First-principles data

SrAg₄P₂ (R3̄m) | MACE-MPA-0 (machine-learned potential) | G_VRH 19.84 GPa | aggregate Young's modulus Y (VRH) 54.06 GPa | elastic stiffness constant C11 112.6 GPa | elastic stiffness constant C12 68.15 GPa | elastic stiffness constant C13 37.46 GPa | elastic stiffness constant C33 90.76 GPa
Y₃Ge₆N₁₁ (P4bm) | PET-OMAD-S (machine-learned potential) | mean atomic volume 13.3 Å³ per atom
BST 50/50 (Amm2), [001] axis strained uniaxially by -1.5% | DFT-PBE | a 3.970 Å | cell parameter along the b axis 7.949 Å | lattice constant c 8.130 Å | crystal density 5.394 g/cm3 | nearest-neighbor distance averaged over all atoms 2.084 Å | d_min(Sr–first shell) 2.713 Å
Ni₂Pt₂GeSi₃ (Pm), -0.8% (010) biaxial strain | DFT-PBEsol | maximum distance from Ni to its first-shell neighbors 2.883 Å | lattice strain perpendicular to the (010) planes 0.965 %